Relaxed structures from a DFT study of Lu on Hf's site next to a vacancy of O in HfO2 (P21/c)

They can include metastable forms and reference structures, such as a clean host or a free molecule. Learned potentials proposed many of the starting structures, and made any amorphous part.

A periodic cell (Hf47LuO95, charge +1), relaxed in HSE06:
143
Lattice="-4.2463 10.3485 -5.2284 4.2463 10.3485 5.2284 11.134 -5.1742 -5.2284" pbc="T T T"
Hf 7.802 7.535 -8.924
O 6.157 6.484 -8.005
O 6.619 3.876 -7.78
O 6.686 9.101 -7.727
O 8.599 6.84 -7.105
O 3.384 6.899 -7.038
O 8.51 1.829 -6.942
Hf 5.091 2.788 -6.757
Hf -0.014 7.969 -6.753
Hf 5.102 7.992 -6.758
Lu 7.198 5.424 -6.359
Hf 7.343 0.216 -6.297
Hf 2.219 5.384 -6.325
Hf 2.219 10.568 -6.316
Hf 7.339 10.554 -6.31
O 9.081 -0.847 -6.048
O 3.933 4.299 -6.031
O 3.932 9.486 -6.027
O 9.055 9.468 -6.014
O -1.239 9.396 -5.949
O 10.908 -3.859 -5.356
O 5.768 11.687 -5.353
O 5.764 1.311 -5.346
O 10.954 1.301 -5.34
O 11.004 3.883 -5.252
O 0.65 6.502 -5.341
O 10.867 6.512 -5.31
O 5.704 6.558 -5.296
O 0.642 11.671 -5.338
O 10.896 11.691 -5.334
O 6.212 3.799 -5.1
O 1.12 9.021 -5.122
O 6.261 9.033 -5.112
O 8.145 6.012 -4.459
O -2.135 11.264 -4.478
O 8.086 0.864 -4.418
O 2.955 6.029 -4.433
O 2.962 11.227 -4.429
O 8.095 11.238 -4.442
Hf 9.801 -0.229 -4.14
Hf 4.673 4.947 -4.132
Hf -0.451 10.145 -4.136
Hf 4.685 10.138 -4.145
Hf 9.801 10.135 -4.136
Hf 9.792 15.304 -4.141
Hf 9.835 5.072 -3.983
Hf 12.019 2.349 -3.692
Hf 6.904 2.372 -3.708
Hf 6.908 7.532 -3.705
Hf 1.824 7.554 -3.733
Hf 12.048 7.58 -3.687
Hf 1.781 12.723 -3.7
Hf 6.894 12.723 -3.708
Hf 12.003 12.764 -3.676
O 8.637 3.481 -3.487
O 8.601 -1.695 -3.416
O 3.48 3.466 -3.399
O 3.51 8.633 -3.42
O 8.622 8.635 -3.406
O -1.637 13.844 -3.401
O 3.486 13.817 -3.408
O 8.577 13.822 -3.412
O -1.732 8.821 -3.182
O 5.335 1.255 -2.727
O 10.45 1.265 -2.74
O 0.208 6.427 -2.74
O 5.336 6.42 -2.711
O 10.485 6.459 -2.664
O 0.211 11.598 -2.719
O 5.318 11.6 -2.729
O 10.495 11.596 -2.724
O 5.322 16.776 -2.727
O 5.795 -1.255 -2.498
O 0.69 3.924 -2.508
O 5.808 3.909 -2.494
O 10.951 3.936 -2.499
O 0.715 9.065 -2.527
O 5.812 9.076 -2.502
O 10.933 9.092 -2.483
O 0.688 14.275 -2.489
O 5.8 14.263 -2.504
O 12.765 1.699 -1.85
O 2.539 1.672 -1.843
O 7.649 1.728 -1.818
O 2.517 6.867 -1.832
O 7.668 6.857 -1.843
O 12.79 6.895 -1.806
O 7.641 12.034 -1.832
O 2.511 12.051 -1.807
O 2.524 17.214 -1.828
Hf -0.77 7.807 -1.624
Hf -0.872 2.799 -1.522
Hf 4.246 2.784 -1.531
Hf 9.36 2.8 -1.538
Hf 4.232 7.967 -1.523
Hf 9.35 7.996 -1.505
Hf 4.234 13.149 -1.532
Hf -0.907 13.156 -1.531
Hf 1.334 0.21 -1.089
Hf 1.389 5.342 -1.068
Hf 6.46 5.386 -1.089
Hf 1.314 10.578 -1.099
Hf 6.446 10.558 -1.09
Hf 1.328 15.752 -1.071
Hf 11.608 5.403 -1.047
O 3.068 4.269 -0.776
O 8.188 4.303 -0.818
O 13.3 4.287 -0.788
O 2.989 9.435 -0.785
O 8.152 9.453 -0.777
O 3.037 14.642 -0.783
O 4.889 6.504 -0.11
O 10.013 6.52 -0.098
O 4.868 11.668 -0.12
O 0.248 3.829 0.112
O 5.381 3.839 0.12
O 10.488 3.848 0.106
O 5.337 9.018 0.11
O 10.492 9.032 0.118
O 0.25 14.21 0.134
O 5.364 14.18 0.1
O 0.245 19.366 0.112
O 2.104 6.061 0.8
O 7.212 6.067 0.784
O 12.326 6.057 0.808
O 2.03 11.2 0.799
O 7.205 11.237 0.777
O 2.112 16.466 0.833
Hf 3.82 4.958 1.106
Hf 8.919 4.964 1.082
Hf 3.775 10.133 1.084
Hf 8.914 10.141 1.092
Hf 3.801 15.293 1.059
Hf 6.02 7.547 1.53
Hf 11.135 7.556 1.537
Hf 6.022 12.711 1.522
O 2.558 8.657 1.812
O 7.711 8.668 1.845
O 2.624 13.812 1.81
O 4.447 6.438 2.51
O 4.445 11.608 2.491
O 4.896 9.09 2.719
Hf 3.349 7.975 3.697

A periodic cell (Hf47LuO95, net moment 1 μB), relaxed in HSE06:
143
Lattice="-4.2463 10.3485 -5.2284 4.2463 10.3485 5.2284 11.134 -5.1742 -5.2284" pbc="T T T"
Hf 7.754 7.593 -8.999
O 6.296 6.476 -7.98
O 6.627 3.85 -7.793
O 6.702 9.094 -7.735
O 3.417 6.87 -7.054
O 8.515 1.724 -7.036
Hf 5.095 2.792 -6.763
Hf -0.008 7.986 -6.752
Hf 5.127 7.971 -6.745
Hf 7.334 0.214 -6.32
Lu 7.316 5.333 -6.311
Hf 2.214 5.388 -6.319
Hf 2.217 10.561 -6.315
Hf 7.34 10.562 -6.317
O 9.054 -0.875 -6.028
O 3.916 4.288 -6.022
O 9.173 4.334 -6.044
O 9.027 9.393 -6.007
O -1.196 9.486 -6.015
O 3.931 9.463 -6.024
O 10.896 -3.836 -5.367
O 5.769 11.681 -5.351
O 5.762 1.314 -5.346
O 10.9 1.333 -5.344
O 0.639 6.507 -5.349
O 5.705 6.544 -5.289
O 10.907 6.527 -5.349
O 0.642 11.676 -5.336
O 10.895 11.681 -5.34
O 6.202 3.809 -5.099
O 1.118 9.019 -5.114
O 6.256 9.034 -5.115
O 8.098 11.24 -4.452
O 8.08 0.884 -4.432
O 2.94 6.043 -4.428
O 8.164 6.156 -4.448
O -2.193 11.225 -4.374
O 2.961 11.223 -4.433
Hf 9.804 4.969 -4.153
Hf 9.785 -0.202 -4.142
Hf 4.668 4.968 -4.14
Hf -0.462 10.134 -4.13
Hf 4.677 10.127 -4.141
Hf 9.792 10.124 -4.133
Hf 9.807 15.3 -4.141
Hf 6.887 2.371 -3.699
Hf 12.031 2.374 -3.699
Hf 1.775 7.548 -3.706
Hf 6.901 7.541 -3.703
Hf 12.03 7.544 -3.696
Hf 1.782 12.71 -3.706
Hf 6.892 12.718 -3.71
Hf 12.015 12.723 -3.696
O 8.621 -1.703 -3.408
O 3.479 3.472 -3.393
O 8.599 3.489 -3.42
O -1.636 8.626 -3.421
O 3.491 8.636 -3.41
O 8.595 8.679 -3.371
O -1.65 13.784 -3.36
O 3.483 13.813 -3.413
O 8.57 13.837 -3.41
O 5.323 1.256 -2.723
O 10.453 1.259 -2.73
O 0.212 6.427 -2.735
O 5.33 6.425 -2.705
O 10.469 6.431 -2.723
O 0.187 11.614 -2.72
O 5.32 11.604 -2.734
O 10.448 11.576 -2.726
O 5.334 16.784 -2.728
O 5.811 -1.255 -2.498
O 0.678 3.92 -2.502
O 5.801 3.917 -2.488
O 10.933 3.913 -2.496
O 0.684 9.096 -2.506
O 5.8 9.094 -2.497
O 10.938 9.079 -2.5
O 0.68 14.274 -2.49
O 5.795 14.266 -2.501
O 2.512 1.71 -1.801
O 7.646 1.706 -1.82
O 12.788 1.687 -1.824
O 2.522 6.882 -1.815
O 7.648 6.871 -1.816
O 12.782 6.874 -1.825
O 7.64 12.037 -1.834
O 2.511 12.058 -1.819
O 2.521 17.246 -1.809
Hf -0.9 2.806 -1.545
Hf 4.231 2.8 -1.522
Hf 9.356 2.808 -1.533
Hf -0.885 7.977 -1.528
Hf 4.238 7.972 -1.526
Hf 9.357 7.974 -1.524
Hf 4.232 13.146 -1.529
Hf -0.816 13.188 -1.515
Hf 1.33 0.21 -1.086
Hf 1.336 5.398 -1.095
Hf 6.456 5.389 -1.08
Hf 11.588 5.387 -1.085
Hf 1.336 10.552 -1.081
Hf 6.458 10.557 -1.086
Hf 1.351 15.759 -1.074
O 3.032 4.278 -0.771
O 8.167 4.291 -0.79
O 13.301 4.285 -0.787
O 3.058 9.474 -0.801
O 8.165 9.456 -0.777
O 3.052 14.647 -0.802
O 4.878 6.496 -0.101
O 10.021 6.499 -0.111
O 4.89 11.675 -0.119
O 5.354 3.84 0.127
O 10.484 3.845 0.111
O 0.23 3.856 0.099
O 0.289 9.019 0.13
O 5.366 9.01 0.117
O 10.493 9.013 0.114
O 0.247 14.206 0.114
O 5.363 14.186 0.112
O 0.245 19.371 0.101
O 2.075 6.042 0.8
O 7.205 6.056 0.803
O 12.349 6.065 0.79
O 2.082 11.226 0.797
O 7.208 11.233 0.797
O 2.081 16.395 0.803
Hf 3.785 4.957 1.093
Hf 8.92 4.96 1.088
Hf 3.795 10.134 1.085
Hf 8.92 10.131 1.087
Hf 3.801 15.31 1.083
Hf 6.021 7.548 1.531
Hf 11.156 7.545 1.528
Hf 6.023 12.722 1.529
O 2.617 8.636 1.821
O 7.733 8.646 1.829
O 2.61 13.814 1.81
O 4.454 6.428 2.505
O 4.452 11.605 2.492
O 4.929 9.096 2.73
Hf 3.356 7.975 3.701

A periodic cell (Hf47LuO95, charge -1), relaxed in HSE06:
143
Lattice="-4.2463 10.3485 -5.2284 4.2463 10.3485 5.2284 11.134 -5.1742 -5.2284" pbc="T T T"
Hf 7.793 7.546 -8.919
O 6.18 6.439 -8.006
O 6.682 9.097 -7.729
O 8.548 6.952 -7.078
O 8.526 1.707 -7.046
O 3.387 6.89 -7.039
Hf 5.114 2.807 -6.757
Hf -0.015 7.977 -6.754
Hf 5.124 7.958 -6.749
Hf 7.343 0.218 -6.317
Lu 7.323 5.338 -6.346
Hf 2.211 5.389 -6.316
Hf 2.218 10.559 -6.311
Hf 7.341 10.562 -6.317
O 9.056 -0.885 -6.021
O 3.917 4.301 -6.034
O 9.141 4.261 -5.989
O -1.202 9.463 -6.016
O 3.933 9.463 -6.023
O 9.071 9.495 -6.03
O 10.907 -3.839 -5.361
O 5.771 1.294 -5.347
O 10.898 1.329 -5.339
O 0.635 6.507 -5.346
O 5.702 6.539 -5.293
O 10.908 6.511 -5.34
O 0.645 11.679 -5.345
O 5.769 11.678 -5.344
O 10.9 11.689 -5.342
O 6.191 3.778 -5.114
O 1.117 9.015 -5.112
O 6.262 9.029 -5.116
O 8.089 0.876 -4.431
O 2.939 6.035 -4.421
O 8.104 6.062 -4.363
O -2.156 11.235 -4.439
O 2.958 11.219 -4.428
O 8.092 11.238 -4.441
Hf 4.679 4.964 -4.153
Hf 9.801 -0.222 -4.137
Hf 9.788 4.957 -4.145
Hf -0.455 10.131 -4.137
Hf 4.679 10.127 -4.144
Hf 9.8 10.136 -4.141
Hf 9.789 15.308 -4.127
Hf 6.894 2.362 -3.705
Hf 12.033 2.374 -3.702
Hf 1.776 7.541 -3.701
Hf 6.901 7.528 -3.708
Hf 12.027 7.547 -3.701
Hf 1.773 12.719 -3.701
Hf 6.903 12.717 -3.702
Hf 12.015 12.727 -3.695
O 8.606 -1.705 -3.409
O 3.487 3.464 -3.409
O 8.608 3.455 -3.404
O 3.491 8.632 -3.414
O -1.661 8.659 -3.394
O 8.613 8.654 -3.407
O -1.623 13.835 -3.434
O 3.49 13.808 -3.417
O 8.603 13.824 -3.408
O 5.327 1.255 -2.729
O 10.458 1.257 -2.729
O 0.211 6.418 -2.735
O 5.325 6.423 -2.708
O 10.467 6.44 -2.721
O 0.208 11.602 -2.731
O 5.316 11.606 -2.734
O 10.452 11.613 -2.728
O 5.322 16.78 -2.73
O 5.8 -1.254 -2.498
O 0.683 3.912 -2.498
O 5.809 3.918 -2.501
O 10.927 3.917 -2.498
O 0.68 9.089 -2.504
O 5.799 9.096 -2.497
O 10.935 9.098 -2.498
O 0.692 14.271 -2.505
O 5.8 14.268 -2.501
O 2.524 1.705 -1.82
O 7.643 1.703 -1.81
O 12.776 1.711 -1.819
O 2.516 6.892 -1.812
O 7.631 6.902 -1.794
O 12.78 6.879 -1.816
O 7.636 12.039 -1.838
O 2.518 12.059 -1.817
O 2.518 17.231 -1.812
Hf -0.889 2.801 -1.524
Hf 4.237 2.806 -1.532
Hf 9.358 2.802 -1.529
Hf -0.882 7.975 -1.517
Hf 4.236 7.977 -1.526
Hf 9.357 7.976 -1.53
Hf 4.232 13.147 -1.531
Hf -0.903 13.151 -1.538
Hf 1.334 0.223 -1.082
Hf 1.336 5.387 -1.086
Hf 6.459 5.392 -1.088
Hf 11.583 5.392 -1.088
Hf 1.331 10.559 -1.081
Hf 6.46 10.563 -1.092
Hf 1.331 15.735 -1.082
O 3.057 4.305 -0.807
O 8.174 4.299 -0.799
O 13.294 4.29 -0.802
O 3.061 9.48 -0.801
O 8.172 9.468 -0.792
O 3.05 14.645 -0.801
O 4.891 6.511 -0.109
O 9.999 6.501 -0.118
O 4.893 11.679 -0.119
O 5.368 3.843 0.11
O 10.485 3.841 0.112
O 0.241 3.852 0.115
O 0.301 9.015 0.126
O 5.366 9.017 0.124
O 10.49 9.005 0.113
O 0.242 14.2 0.122
O 5.361 14.188 0.113
O 0.233 19.38 0.157
O 7.198 6.046 0.807
O 12.303 6.048 0.798
O 2.086 6.059 0.791
O 2.09 11.234 0.797
O 7.209 11.229 0.793
O 2.077 16.393 0.802
Hf 3.803 4.967 1.084
Hf 8.92 4.959 1.085
Hf 3.796 10.134 1.088
Hf 8.923 10.133 1.081
Hf 3.792 15.305 1.086
Hf 6.02 7.546 1.534
Hf 11.145 7.546 1.529
Hf 6.025 12.722 1.525
O 2.621 8.638 1.819
O 7.731 8.641 1.821
O 2.612 13.812 1.818
O 4.449 6.432 2.504
O 4.456 11.603 2.492
O 4.925 9.091 2.748
Hf 3.347 7.981 3.711

A periodic cell (Hf47LuO95, charge +1), relaxed in DD-r2SCAN (22% exact exchange):
143
Lattice="-4.2408 10.328 -5.2028 4.2408 10.328 5.2028 11.0645 -5.164 -5.2028" pbc="T T T"
Hf 7.734 7.524 -8.881
O 6.097 6.469 -7.959
O 6.565 3.873 -7.745
O 6.637 9.085 -7.695
O 8.525 6.842 -7.055
O 3.331 6.908 -6.984
O 8.431 1.849 -6.886
Hf 5.047 2.781 -6.723
Hf -0.032 7.951 -6.721
Hf 5.059 7.973 -6.725
Hf 7.287 0.215 -6.267
Hf 2.187 5.371 -6.295
Lu 7.145 5.408 -6.326
Hf 2.188 10.545 -6.286
Hf 7.283 10.532 -6.281
O 9.034 -0.82 -6.038
O 3.91 4.314 -6.022
O 3.91 9.49 -6.018
O 9.007 9.47 -6.003
O -1.239 9.395 -5.937
O 10.83 -3.848 -5.324
O 5.713 1.311 -5.316
O 10.875 1.302 -5.309
O 0.623 6.493 -5.31
O 5.656 6.545 -5.267
O 10.789 6.501 -5.281
O 0.617 11.652 -5.308
O 5.718 11.666 -5.322
O 10.82 11.67 -5.303
O 10.95 3.877 -5.225
O 6.169 3.79 -5.079
O 1.105 9.003 -5.101
O 6.22 9.012 -5.093
O 8.018 0.843 -4.377
O 2.91 5.997 -4.392
O 8.08 5.985 -4.423
O -2.151 11.227 -4.442
O 2.919 11.186 -4.39
O 8.026 11.195 -4.401
Hf 9.742 -0.224 -4.119
Hf 4.638 4.942 -4.112
Hf -0.459 10.13 -4.117
Hf 4.65 10.122 -4.125
Hf 9.741 10.119 -4.115
Hf 9.732 15.279 -4.12
Hf 9.776 5.064 -3.962
Hf 6.858 2.371 -3.691
Hf 11.945 2.351 -3.676
Hf 1.801 7.542 -3.715
Hf 6.861 7.521 -3.689
Hf 11.975 7.568 -3.669
Hf 1.759 12.702 -3.682
Hf 6.845 12.701 -3.69
Hf 11.93 12.743 -3.658
O 8.597 3.457 -3.486
O 8.564 -1.712 -3.419
O 3.467 3.44 -3.402
O 3.496 8.597 -3.422
O 8.584 8.598 -3.408
O -1.626 13.798 -3.402
O 3.471 13.772 -3.409
O 8.539 13.773 -3.416
O -1.728 8.795 -3.177
O 5.294 1.252 -2.71
O 10.384 1.261 -2.722
O 0.191 6.413 -2.721
O 5.294 6.407 -2.695
O 0.195 11.574 -2.702
O 5.275 11.575 -2.71
O 10.428 11.574 -2.705
O 5.281 16.742 -2.709
O 10.419 6.446 -2.646
O 5.765 -1.248 -2.491
O 0.685 3.919 -2.5
O 5.778 3.905 -2.487
O 10.896 3.931 -2.491
O 0.706 9.05 -2.517
O 5.782 9.061 -2.495
O 10.878 9.078 -2.477
O 5.769 14.238 -2.497
O 0.683 14.25 -2.482
O 2.507 1.689 -1.818
O 7.592 1.746 -1.792
O 12.682 1.718 -1.823
O 2.484 6.876 -1.806
O 7.61 6.865 -1.817
O 12.706 6.904 -1.777
O 2.478 12.048 -1.779
O 7.58 12.034 -1.803
O 2.493 17.199 -1.804
Hf -0.776 7.793 -1.609
Hf -0.873 2.792 -1.514
Hf 4.221 2.777 -1.524
Hf 9.31 2.792 -1.529
Hf 4.208 7.95 -1.516
Hf 9.3 7.979 -1.498
Hf -0.905 13.129 -1.523
Hf 4.208 13.121 -1.524
Hf 1.321 0.209 -1.084
Hf 1.374 5.331 -1.065
Hf 6.422 5.373 -1.084
Hf 6.408 10.535 -1.085
Hf 1.301 10.554 -1.093
Hf 1.316 15.719 -1.067
Hf 11.545 5.39 -1.042
O 3.064 4.283 -0.792
O 8.159 4.317 -0.833
O 13.247 4.301 -0.803
O 2.986 9.438 -0.8
O 8.123 9.457 -0.793
O 3.032 14.634 -0.796
O 4.858 6.494 -0.105
O 9.956 6.51 -0.092
O 4.836 11.648 -0.114
O 0.252 3.821 0.106
O 5.359 3.83 0.114
O 10.441 3.839 0.101
O 5.317 9 0.104
O 10.447 9.014 0.112
O 0.255 14.18 0.128
O 5.343 14.151 0.094
O 0.249 19.327 0.107
O 2.08 6.031 0.813
O 7.164 6.036 0.797
O 12.251 6.025 0.824
O 2.004 11.157 0.815
O 7.155 11.194 0.791
O 2.092 16.419 0.846
Hf 3.803 4.953 1.099
Hf 8.879 4.959 1.077
Hf 3.76 10.117 1.079
Hf 8.875 10.126 1.086
Hf 3.786 15.267 1.056
Hf 5.992 7.537 1.521
Hf 11.083 7.546 1.529
Hf 5.994 12.69 1.514
O 2.565 8.62 1.785
O 7.693 8.631 1.816
O 2.629 13.764 1.782
O 4.425 6.425 2.502
O 4.422 11.584 2.484
O 4.886 9.075 2.701
Hf 3.343 7.957 3.68

A periodic cell (Hf47LuO95, net moment 1 μB), relaxed in DD-r2SCAN (22% exact exchange):
143
Lattice="-4.2408 10.328 -5.2028 4.2408 10.328 5.2028 11.0645 -5.164 -5.2028" pbc="T T T"
Hf 7.689 7.58 -8.954
O 6.233 6.465 -7.935
O 6.579 3.848 -7.758
O 6.653 9.079 -7.702
O 8.437 1.744 -6.982
O 3.363 6.878 -7.001
Hf 5.053 2.785 -6.729
Hf -0.027 7.967 -6.718
Hf 5.082 7.953 -6.711
Hf 7.278 0.212 -6.289
Lu 7.264 5.324 -6.282
Hf 2.182 5.375 -6.288
Hf 2.185 10.538 -6.284
Hf 7.282 10.54 -6.285
O 9.006 -0.851 -6.018
O 3.894 4.302 -6.01
O 9.128 4.352 -6.037
O 8.974 9.392 -5.992
O -1.194 9.488 -6.004
O 3.907 9.466 -6.012
O 10.82 -3.827 -5.335
O 5.711 1.315 -5.314
O 10.823 1.333 -5.313
O 0.613 6.497 -5.316
O 5.657 6.534 -5.261
O 10.832 6.517 -5.316
O 0.616 11.656 -5.305
O 5.717 11.661 -5.319
O 10.818 11.66 -5.309
O 6.163 3.801 -5.078
O 1.103 9 -5.094
O 6.215 9.015 -5.094
O 8.013 0.862 -4.392
O 2.899 6.012 -4.388
O 8.095 6.123 -4.407
O 2.918 11.181 -4.393
O 8.031 11.2 -4.413
O -2.208 11.185 -4.337
Hf 9.726 -0.198 -4.121
Hf 4.635 4.962 -4.12
Hf 9.746 4.963 -4.132
Hf -0.471 10.117 -4.11
Hf 4.643 10.111 -4.12
Hf 9.733 10.108 -4.112
Hf 9.748 15.275 -4.119
Hf 6.84 2.371 -3.682
Hf 11.959 2.372 -3.681
Hf 1.754 7.537 -3.688
Hf 6.852 7.531 -3.683
Hf 11.958 7.533 -3.679
Hf 1.76 12.689 -3.688
Hf 6.845 12.698 -3.691
Hf 11.945 12.702 -3.679
O 8.583 -1.719 -3.41
O 3.466 3.446 -3.394
O 8.561 3.462 -3.422
O -1.623 8.588 -3.423
O 3.477 8.599 -3.411
O 8.555 8.644 -3.37
O -1.642 13.742 -3.36
O 3.47 13.766 -3.413
O 8.533 13.791 -3.411
O 5.282 1.253 -2.705
O 10.386 1.255 -2.711
O 0.195 6.414 -2.716
O 5.288 6.411 -2.687
O 10.402 6.417 -2.705
O 0.173 11.588 -2.703
O 5.279 11.58 -2.714
O 10.382 11.554 -2.708
O 5.291 16.75 -2.709
O 5.78 -1.25 -2.491
O 0.673 3.916 -2.495
O 5.771 3.912 -2.481
O 10.878 3.908 -2.489
O 0.679 9.08 -2.499
O 5.769 9.079 -2.488
O 10.883 9.065 -2.493
O 0.673 14.247 -2.483
O 5.765 14.241 -2.493
O 2.479 1.729 -1.774
O 7.588 1.725 -1.793
O 12.706 1.704 -1.797
O 2.489 6.89 -1.788
O 7.589 6.88 -1.786
O 12.698 6.882 -1.798
O 7.583 12.036 -1.806
O 2.478 12.056 -1.791
O 2.486 17.234 -1.78
Hf -0.9 2.798 -1.536
Hf 4.207 2.792 -1.514
Hf 9.306 2.801 -1.525
Hf -0.885 7.96 -1.52
Hf 4.213 7.955 -1.517
Hf 9.307 7.956 -1.515
Hf 4.208 13.118 -1.52
Hf -0.82 13.156 -1.509
Hf 1.318 0.208 -1.082
Hf 1.323 5.385 -1.09
Hf 6.419 5.375 -1.074
Hf 11.526 5.374 -1.079
Hf 1.324 10.529 -1.077
Hf 6.421 10.535 -1.08
Hf 1.337 15.723 -1.069
O 3.028 4.291 -0.785
O 8.139 4.304 -0.804
O 13.247 4.298 -0.801
O 3.053 9.477 -0.814
O 8.136 9.458 -0.79
O 3.048 14.64 -0.816
O 4.846 6.487 -0.095
O 9.964 6.489 -0.104
O 4.859 11.655 -0.112
O 0.234 3.846 0.093
O 5.334 3.831 0.122
O 10.439 3.836 0.106
O 0.292 8.998 0.124
O 5.345 8.991 0.112
O 10.448 8.994 0.109
O 0.25 14.176 0.108
O 5.343 14.157 0.107
O 0.25 19.331 0.096
O 2.052 6.011 0.814
O 7.156 6.024 0.819
O 12.276 6.034 0.805
O 2.059 11.184 0.811
O 7.159 11.19 0.812
O 2.056 16.341 0.818
Hf 3.77 4.951 1.088
Hf 8.88 4.955 1.084
Hf 3.78 10.118 1.081
Hf 8.88 10.115 1.083
Hf 3.786 15.284 1.078
Hf 5.993 7.537 1.524
Hf 11.103 7.535 1.52
Hf 5.995 12.701 1.521
O 2.623 8.599 1.795
O 7.713 8.608 1.802
O 2.617 13.766 1.783
O 4.432 6.413 2.498
O 4.431 11.58 2.485
O 4.918 9.081 2.711
Hf 3.351 7.956 3.684

A periodic cell (Hf47LuO95, charge -1), relaxed in DD-r2SCAN (22% exact exchange):
143
Lattice="-4.2408 10.328 -5.2028 4.2408 10.328 5.2028 11.0645 -5.164 -5.2028" pbc="T T T"
Hf 7.725 7.535 -8.875
O 6.119 6.426 -7.959
O 6.631 9.083 -7.697
O 8.447 1.728 -6.99
O 3.334 6.897 -6.986
O 8.465 6.965 -7.019
Hf 5.072 2.8 -6.726
Hf 5.079 7.939 -6.716
Hf -0.034 7.958 -6.72
Hf 7.285 0.214 -6.286
Lu 7.267 5.328 -6.315
Hf 2.179 5.375 -6.285
Hf 2.186 10.535 -6.281
Hf 7.285 10.539 -6.286
O 9.009 -0.86 -6.011
O 3.893 4.313 -6.022
O 9.098 4.283 -5.983
O -1.2 9.466 -6.005
O 3.908 9.465 -6.012
O 9.025 9.5 -6.021
O 10.83 -3.829 -5.327
O 5.719 1.295 -5.315
O 10.822 1.328 -5.307
O 0.609 6.497 -5.313
O 5.652 6.529 -5.264
O 10.832 6.501 -5.307
O 0.618 11.658 -5.312
O 5.717 11.657 -5.312
O 10.823 11.669 -5.309
O 6.153 3.77 -5.094
O 1.102 8.995 -5.092
O 6.221 9.009 -5.096
O 8.02 0.852 -4.39
O 2.897 6.003 -4.381
O -2.175 11.191 -4.396
O 2.914 11.176 -4.387
O 8.023 11.194 -4.399
O 8.031 6.025 -4.32
Hf 9.741 -0.217 -4.116
Hf 4.644 4.957 -4.131
Hf 9.729 4.951 -4.125
Hf -0.464 10.114 -4.115
Hf 4.643 10.11 -4.123
Hf 9.741 10.119 -4.12
Hf 9.729 15.281 -4.105
Hf 6.847 2.361 -3.687
Hf 11.961 2.373 -3.683
Hf 1.754 7.53 -3.682
Hf 6.853 7.517 -3.69
Hf 11.955 7.535 -3.682
Hf 1.751 12.698 -3.682
Hf 6.854 12.695 -3.683
Hf 11.942 12.706 -3.676
O 8.567 -1.722 -3.411
O 3.472 3.437 -3.41
O 8.572 3.425 -3.408
O -1.646 8.617 -3.398
O 3.477 8.595 -3.415
O 8.574 8.615 -3.41
O -1.609 13.782 -3.437
O 3.476 13.761 -3.418
O 8.563 13.777 -3.411
O 5.285 1.251 -2.71
O 10.391 1.253 -2.709
O 0.195 6.405 -2.715
O 5.283 6.409 -2.69
O 10.4 6.425 -2.703
O 0.191 11.577 -2.711
O 5.273 11.581 -2.715
O 10.386 11.586 -2.709
O 5.28 16.745 -2.711
O 5.769 -1.248 -2.49
O 0.677 3.907 -2.49
O 5.778 3.912 -2.493
O 10.872 3.912 -2.49
O 0.676 9.073 -2.496
O 5.768 9.08 -2.49
O 10.88 9.082 -2.491
O 0.686 14.246 -2.497
O 5.769 14.242 -2.493
O 2.49 1.723 -1.79
O 7.584 1.722 -1.782
O 12.691 1.731 -1.79
O 2.482 6.899 -1.784
O 7.572 6.911 -1.766
O 12.696 6.888 -1.788
O 7.577 12.037 -1.811
O 2.484 12.057 -1.788
O 2.484 17.219 -1.784
Hf -0.889 2.793 -1.515
Hf 4.212 2.797 -1.523
Hf 9.308 2.793 -1.522
Hf -0.881 7.957 -1.509
Hf 4.211 7.958 -1.518
Hf 9.307 7.957 -1.522
Hf -0.902 13.122 -1.529
Hf 4.207 13.118 -1.522
Hf 1.321 0.219 -1.075
Hf 1.324 5.374 -1.08
Hf 6.422 5.379 -1.083
Hf 11.52 5.378 -1.082
Hf 1.319 10.536 -1.075
Hf 6.423 10.54 -1.086
Hf 1.318 15.702 -1.076
O 3.053 4.318 -0.821
O 8.145 4.312 -0.815
O 13.241 4.304 -0.817
O 3.056 9.483 -0.815
O 8.143 9.47 -0.807
O 3.046 14.638 -0.815
O 4.859 6.501 -0.103
O 9.943 6.491 -0.112
O 4.861 11.659 -0.112
O 0.246 3.842 0.11
O 5.347 3.833 0.105
O 10.439 3.832 0.107
O 0.304 8.994 0.121
O 5.345 8.998 0.119
O 10.444 8.987 0.108
O 0.246 14.169 0.116
O 5.34 14.159 0.108
O 0.238 19.34 0.152
O 2.061 6.025 0.808
O 7.149 6.013 0.822
O 12.229 6.015 0.813
O 2.066 11.191 0.813
O 7.159 11.186 0.808
O 2.051 16.338 0.819
Hf 3.788 4.96 1.081
Hf 8.879 4.953 1.081
Hf 3.781 10.118 1.084
Hf 8.882 10.117 1.077
Hf 3.776 15.279 1.082
Hf 5.991 7.534 1.527
Hf 11.092 7.535 1.521
Hf 5.997 12.7 1.518
O 2.627 8.599 1.792
O 7.712 8.603 1.794
O 2.619 13.763 1.791
O 4.426 6.418 2.498
O 4.433 11.579 2.487
O 4.915 9.076 2.73
Hf 3.342 7.963 3.694
